- WTa2Ru5 (Fmm2): r²SCAN density ρ 14.63 g/cm^3, mean NN distance 2.638 Å, lattice parameter along the a axis 5.758 Å, lattice parameter b 8.886 Å, c 9.324 Å, average Ta-site bond length (12 nearest neighbors) 2.780 Å
- Ta4AlW5 (P4/mmm), -1% (001) biaxial strain: EAM (force field) (remark: without LO-TO splitting) top zone-centre optical mode 274 1/cm
- Ag4Al (Immm), at 10 GPa: GGA-PBEsol V/N 15.2 Å³/atom
- D019 MoIr3, +0.75% (0001) biaxial strain: HSE (remark: without LO-TO splitting) top zone-centre optical mode 216 1/cm
- CoTeI (Pmmn), at 1 GPa: r2SCAN+rVV10 V/N 25.3 Å³/atom
- Sc3YO6 (R-3): GGA-PBEsol static relative permittivity 17.7
- Bi4Sb2S3 (P-3m1): sX-LDA computed E_gap 0.60 eV
- HfPt3S8 (P-3m1), (0001) in-plane biaxial strain of +3%, no out-of-plane cell relaxation: MACE-MPA-0+D3(BJ) (machine-learned potential) elastic strain energy 23.18 meV atom⁻¹, average in-plane stress (tensile positive) 6.134 GPa
- H2InIBr4 (P1): r2SCAN+D3(BJ) electron effective mass 0.70 m_0
- CuNiCrS4 (I222): TASK computed E_gap 0.00 eV
- CuInSiTe4 (I-4): GGA-PBEsol bulk elastic modulus 31 GPa
- NaCaCdSb (F-43m): SCAN+rVV10 E_f -0.55 eV/atom
- YCuAl (C2/m): MACE-MPA-0 (machine-learned potential) E_f -0.43 eV/atom
- CuAl4InO8 (R3m): AM05 (remark: doubtful) harmonic mean of the directional hole effective masses 4.850 m_0
- TiPdGe (P-62m), -0.5% strain applied along the [11-20] axis: r²SCAN DOS within ~0.2 eV of EF 0.500 states/eV per atom, elastic strain energy 0.251 meV atom⁻¹, σ_uniaxial (tensile > 0) -0.789 GPa
- LiCd2GaTe4 (I-42m): SevenNet-0 (machine-learned potential) V/N 33.6 Å³/atom
- MgS2O6 (R3): SevenNet-0+D3(BJ) (machine-learned potential) V/N 13.8 Å³/atom
- AgCuHgSnSe4 (I-4): BEEF-vdW E_f -0.23 eV/atom
- MgCd3Te4 (P3m1): GGA-PBEsol V/N 34.0 Å³/atom
- PtVTe3S (P3m1): r2SCAN+D3(BJ) magnetic moment per atom 0.28 Bohr magnetons per atom
- BeSnPAs (I212121): PET-OMat-S (machine-learned potential) (remark: without LO-TO splitting) top zone-centre optical mode 542 1/cm
- GaSb3STe5 (R3m), at 4 GPa: rVV10 DOS within ~0.2 eV of EF 0.162 states/eV per atom
- Lu2NiZn (Amm2): r²SCAN E_f -0.38 eV/atom
- KIn2F7 (Cmmm): MS-PBEl (remark: doubtful: it includes the strain energy of another functional's geometry) E_f -2.49 eV/atom